With transition-state theory on optB88-vdW//r²SCAN+rVV10 (no better than guessing on published processes), we obtain for the initial uptake of tetrakis(tert-butoxo)hafnium after the inhibitor 3-hexyne (100 Pa; a layer with a one-molecule gap in each cell wherever it stays) on bare W(110) versus amorphous Si3N4 with 4.3 NH2 and 4.3 NH per nm² (precursor at 10 Pa) (remark: r2SCAN+rVV10 missed its lab check on sticking probabilities; first steps on ideal surfaces, not a film's selectivity; one patch of a glass that a learned potential made; the slab has a lower form; this approach missed its lab check on selectivity; uptake on W(110) is rough) a log10 of the uptake rate on W(110) over that on Si3N4 (150 °C) of -8.7, a log10 of the uptake rate on W(110) over that on Si3N4 (250 °C) of -8.9 and a log10 of the uptake rate on W(110) over that on Si3N4 (350 °C) of -7.7.